Simulation summary

Task: estimate the r2SCAN+rVV10 result for C20H30N2O6P2 [P-1, no. 2].
Answer: hole mass (along a) 2.1 m_e

Q: What does DFT-r2SCAN give for Ti3NbC [C2/m, no. 12]?
A: The elastic constant (C46) is -2.7 GPa.

Q: What does DFT-r2SCAN give for La3Ni2Ag4 [C2/m, no. 12]?
A: The resistivity times mean free path along worst axis is 22.1 ×10⁻¹⁶ Ω m².

Q: What does DFT-r2SCAN give for YSeF [P4/nmm, no. 129]?
A: The mean electron effective mass is 0.41 m_e.

Q: What does r2SCAN+rVV10 give for Pd2RhTe6 [C2/m, no. 12]?
A: The states at the Fermi level is 0.32 per eV per atom.

Q: What does DFT-r2SCAN give for V6Zn [R-3, no. 148]?
A: The volume is 13.5 Å³/atom.

Task: estimate the r2SCAN+U result for Mn3TeO8 [Cmc21].
Answer: distance to the next valence band of its spin 0.00 eV

Task: estimate the r2SCAN+rVV10 shifted to the HSE06 gap result for FrHgCl2 [I4mm, no. 107].
Answer: calculated onset above band gap 0.02 eV, onset of direct absorption at 10 per μm 2.12 eV, direct absorption at 589 nm 9.9 per μm and efficiency of an ideal solar cell 0.5 μm thick by direct absorption 29.2 %

Task: estimate the DFT-r2SCAN result for Sr2MgIn4Ga3 [P-4m2, no. 115].
Answer: colour CIELAB (L*) 83, colour CIELAB (a*) 1, colour CIELAB (b*) 0.00 and colour CIELAB (C*) 1

Task: estimate the DFT-r2SCAN result for B2 LuMg [Pm-3m, no. 221].
Answer: absorption of a small sphere in water (400 to 700 nm) 21 μm²/μm³ and absorption of a small sphere in water (700 to 1350 nm) 6.3 μm²/μm³

Q: What does DFT-r2SCAN give for Y4CoSe3 [P2/c, no. 13]?
A: The volume is 24.2 Å³/atom.

Task: estimate the DFT-HSE06 result for LiPbInO4 [Imma].
Answer: calculated least direct gap 2.59 eV, calculated band gap with spin-orbit coupling 2.59 eV and calculated least direct gap with spin-orbit coupling 2.59 eV